{"formula": "Ca5Au2 on diamond(111)", "xc": "r2SCAN with HSE06 band edges", "remark": "this method failed its lab check", "electron barrier [eV]": 4.11, "hole barrier [eV]": 1.19}
{"formula": "film of InPt on hafnium silicate", "xc": "r2SCAN with HSE06 band edges", "remark": "a learned potential made the glass; doubtful", "hole barrier [eV]": 4.476}
{"formula": "Fm-3m LuS(100) on Fm-3m MnS(100)", "xc": "r2SCAN+rVV10", "shortest distance across [Å]": 2.66, "interface dipole [eV]": -0.45}
{"formula": "largely disordered Ir3Pb on amorphous ZrO2 with 4.5 O/nm² between them", "xc": "r2SCAN meta-GGA", "remark": "a learned potential made the glass; this method failed its lab check", "effective work function [eV]": 5.013}
{"formula": "Ag3Sn(001) on top of hafnium disulfide (0001)", "xc": "r2SCAN+rVV10 with HSE06 band edges", "remark": "this method failed a lab check: a barrier's change between two metals on one substrate", "electron barrier [eV]": 0.24, "hole barrier [eV]": 1.60}
{"formula": "tellurium dioxide (110) on top of cobalt disilicide (111), which rearranged", "xc": "r2SCAN+rVV10", "remark": "an idealized interface; this method failed its lab check", "inverse interface capacitance with relaxed ions [m²/F]": 1.6, "added equivalent oxide thickness with relaxed ions [Å]": 0.5}
{"formula": "Si2CN4(100)/magnesium carbonate (10-14)", "xc": "r2SCAN+rVV10 with HSE06 band edges", "valence offset (film less substrate) [eV]": 2.35, "conduction offset (film less substrate) [eV]": 0.97}
{"formula": "tin(100) coating on gallium nitride (10−10)", "xc": "r2SCAN+rVV10", "remark": "this method failed its lab check", "work of separation [J/m²]": 1.18, "work of adhesion (at most twice the metal's surface energy) [J/m²]": 1.18, "contact angle [degrees]": 11}
{"formula": "silver(111)/hafnium disulfide monolayer junction", "xc": "r2SCAN+rVV10 with HSE06 band edges", "remark": "this method failed a lab check: a barrier's change between two contacts, against spectra", "electron barrier [eV]": 0.242, "hole barrier [eV]": 1.811}
{"formula": "film of Y0.6Ti0.4O1.7 on 4H-SiC", "xc": "r2SCAN with hybrid band edges", "remark": "a learned potential made the glass", "hole barrier [eV]": 2.446}
{"formula": "Os(0001) on Ca-ended CaSnO3(010) (orthorhombic perovskite structure)", "xc": "r2SCAN+rVV10 with HSE06 band edges", "electron barrier [eV]": 0.69}
{"formula": "CuAu3(110) on top of Si3Ge(112) [diamond structure (110)]", "xc": "r2SCAN+rVV10", "shortest distance across [Å]": 2.43, "interface dipole [eV]": -0.11}
{"formula": "palladium silicide (11-21) on top of lithium cyanamide (101)", "xc": "r2SCAN+rVV10 with HSE06 band edges", "remark": "this method failed a lab check: a barrier's change between two metals on one substrate", "electron barrier [eV]": 2.23, "hole barrier [eV]": 2.68}
{"formula": "hafnium diboride contact to diamond(110)", "xc": "r2SCAN with HSE06 band edges", "remark": "this method failed its lab check", "electron barrier [eV]": 4.14, "hole barrier [eV]": 1.16}
{"formula": "rhombohedral molybdenum disulfide (0001) on top of cubic cadmium selenide (111)A", "xc": "r2SCAN+rVV10", "work of separation [J/m²]": 0.33, "shortest distance across [Å]": 3.19, "interface dipole [eV]": -0.10}
{"formula": "TiNbTe4 (2L)", "xc": "r2SCAN+rVV10", "remark": "this method failed a lab check: work of separation", "work of separation [J/m²]": 0.367}